Simulation summary

At the r2SCAN meta-GGA level, Sr2Al2Si3 (C2/m) shows a phonon-limited resistivity at 300 K along the best direction in r2SCAN, with any correction for spin-orbit coupling of 60.54 μΩ cm.
According to r2SCAN meta-GGA, the (1 0 4) face of tetragonal SrZn$_{2}$Ge$_{2}$ (strontium zinc germanide) (I4/mmm, no. 139) has a surface energy of 0.7 J/m2.
According to anisotropic Eliashberg theory in PBEsol, orthorhombic Hf$_{3}$CSb (Cmcm, no. 63) has a superconducting temperature by anisotropic Eliashberg theory of 0.0 K.
At the HSE06 hybrid DFT level, rhombohedral Sc$_{6}$ReO$_{12}$ (scandium rhenium oxide) (R-3, no. 148) (temperature: 300) shows a share of the heat-carrying phonons' scattering that is by four-phonon collisions at 300 K by the Boltzmann equation in HSE06 of 5.8 % and a free path beyond which half of the heat is carried at 300 K by the Boltzmann equation in HSE06 of 30.7 nm.
According to Boltzmann equation in PET-MAD, on a structure that the potential relaxed and DFT didn't, Cu2SiS3 (Cc) (temperature: 300) has a share of the lattice thermal conductivity that is tunnelling between modes at 300 K by the Boltzmann equation in a learned potential of 6.53 %, a share of the heat-carrying phonons' scattering that is by four-phonon collisions at 300 K by the Boltzmann equation in a learned potential of 12.6 %, a free path beyond which half of the heat is carried at 300 K by the Boltzmann equation in a learned potential of 68.5 nm, a lattice thermal conductivity along a at 300 K by the Boltzmann equation in a learned potential of 3.23 W/(m K), a lattice thermal conductivity along b at 300 K by the Boltzmann equation in a learned potential of 2.28 W/(m K) and a lattice thermal conductivity along c at 300 K by the Boltzmann equation in a learned potential of 3.11 W/(m K). As measured, Cu2SiS3 (Cc) has a thermal conductivity of 1.2 W/(m K) (low-temperature allotrope, polycrystal, 298 K).
According to r2SCAN meta-GGA, Pm5Ag3 (P4/mmm) has a shear modulus of 26 GPa and a Young's modulus of 66 GPa.
At the r²SCAN's bands fitted to HSE06's (with spin-orbit coupling) level, CaZn2P2 (P-3m1) shows a band gap of the bands used, in HSE06 with spin-orbit coupling of 1.53 eV.
According to r2SCAN meta-GGA, the (02-21) surface of Nb3Mo3AlSn (R3) has a surface energy of 2.5 J/m2.
According to r2SCAN meta-GGA, Pd2TiIn (Fm-3m) has an energy of formation of -0.6 eV/atom.
According to r2SCAN meta-GGA, Be2C (Fm-3m) has a shear modulus of 243 GPa and a Young's modulus of 524 GPa. In experiments on Be2C (Fm-3m), the Young's modulus is 350 GPa.
According to self-consistent phonons (a learned potential corrected by r²SCAN+rVV10, on DFT's structure as the potential relaxed it when warm), tetragonal AgZnInTe$_{3}$ (silver zinc indium telluride) (I-42d, no. 122) (temperature: 300) has a lowest static frequency in the superlattice at 300 K by SCPH in a potential corrected to r2SCAN of 16 cm⁻¹, a static frequency of the softest mode that doubles the cell at 300 K by SCPH in a potential corrected to r2SCAN of 16 cm⁻¹, a static frequency of the lowest optical mode at Γ at 300 K by SCPH in a potential corrected to r2SCAN of 23 cm⁻¹, a static frequency of the lowest optical mode at Γ, if it's polar, at 300 K by SCPH in a potential corrected to r2SCAN of 23 cm⁻¹, an anharmonicity σ at 300 K by SCPH in a potential corrected to r2SCAN+rVV10 of 0.279 and a volume at 300 K by SCPH in a potential corrected to r2SCAN of 31.79 Å³ per atom.
At the r2SCAN meta-GGA level, orthorhombic Ca$_{5}$Zr$_{3}$F$_{22}$ (calcium zirconium fluoride) (P2$_{1}$2$_{1}$2, no. 18) shows a net moment of 0.0 μB/atom.